First-principles data

formula; system; theory; remark; result
H atom loss from gaseous MoH2Cl4 to form MoHCl4; -; PBE0-D3(BJ)//ωB97X-D3(BJ); "not checked against measurements; the neutral has a lower form"; dissociation energy at 0 K 1.41 eV
alpha-quartz SiO2; phosphorus incorporated on the oxygen sublattice (P_O), μ_tot(q = +5) = 0 μB, μ_tot(q = +4) = 1 μB; HISS; "it has rearranged away from the named sites; an unsure charge correction; such values missed their lab check"; "Franck–Condon relaxation energy in charge state +5 after a vertical transition from charge state +4 1.88 eV; Franck–Condon relaxation energy in charge state +4 after a vertical transition from charge state +5 3.23 eV"